[r²SCAN with HSE06 band edges] BiO8P2Y (I-4m2), vanadium substitutional on yttrium (remark: further charges may be stable): emission bandwidth at 300 K for electron capture by a center of charge 0 = 0.75 eV
[DFT-HSE06] Ce2HfRb2S6 (C2/m): calculated smallest direct gap = 2.84 eV
[DFT-r2SCAN] AuNa3O6Zn2 (C2/m): size of the Au NMR quadrupolar coupling C_Q = 21.7 MHz, highest-frequency Au NQR line = 11.4 MHz
[r²SCAN + SOC] CEu2F2N2 (P-3m1): m_orb(Eu) for M ∥ c = -0.026 μ_B, Eu orbital moment for magnetization along the a axis = -0.028 μ_B